Calculated properties

crystal, symmetry, method, remark, result
SiS2, Pna21, PET-OMAD-S+D3(BJ) (machine-learned potential), -, mean lattice thermal conductivity at 300 K 5.608 W/(m K); mean lattice thermal conductivity at 300 K with a single isotope of each element 5.662 W/(m K)
Ta2Ag, I4/mmm, PET-OMAD-S (machine-learned potential), doubtful: the cell is unstable against strain in DFT, elastic constant C11 299.0 GPa; elastic constant C12 87.00 GPa; elastic constant C13 135.7 GPa; elastic constant C33 232.1 GPa; elastic constant C44 70.36 GPa